Formula, System, Theory, Refractive index n at 589 nm with electron-hole interaction, measured
wurtzite aluminum nitride, "+1.12% shear, axes [0001] and [11-20]", HSE06+BSE, 2.210, unstrained AlN (P63mc): refractive index = 2.15 (at 413.3 nm)
cubic diamond (carbon), +1.5% (110) biaxial strain, HSE06+BSE, 2.518, "unstrained C (diamond, Fd-3m): refractive index = 2.42 (at 514.5 nm)"